Simulation summary

gas-phase reaction BH2(NiPr2) → BH2(NHiPr) + propene by transition-state theory on PBE0-D3(BJ) (remark: not checked against measurements) → log10 of the high-pressure-limit rate constant in s⁻¹ at 200 °C -22.8, log10 of the high-pressure-limit rate constant in s⁻¹ at 300 °C -16.2, log10 of the high-pressure-limit rate constant in s⁻¹ at 400 °C -11.7